According to DD-RSH-CAM, the Fe interstitial (Fe<sub>i</sub>) in hafnium(IV) oxide (HfO<sub>2</sub>) [P4<sub>2</sub>/nmc] (remark: a lower state may be missing; a further charge may be stable; this method missed its lab check) has a highest stable charge of 6 e and a lowest stable charge of 0.00 e.
According to hybrid DFT (HSE06), Au replacing Si (Au<sub>Si</sub>) in 4H-carborundum (Wyckoff 2b site, 4-fold coordinated by C, mean neighbour distance 1.89 Å) (remark: a charge may not be stable) has a highest stable charge of 2 e.
At the hybrid DFT (HSE06) level, Zr on Mo's site in 2H-MoS2 [P63/mmc] shows a highest stable charge of 0.00 e and a lowest stable charge of -2 e.
According to hybrid DFT (HSE06), the Ar interstitial (Ar<sub>i</sub>) in tetragonal zirconium(IV) oxide (remark: a lower state may be missing; the carriers may be the host's own; a further charge may be stable; this method missed its lab check) has a highest stable charge of 4 e.
According to hybrid DFT (HSE06), the Mg interstitial (Mg<sub>i</sub>) in h-boron nitride (remark: a lower state may be missing; the carriers may be the host's own; a further charge may be stable; this method missed its lab check) has a highest stable charge of 2 e and a lowest stable charge of 0.00 e.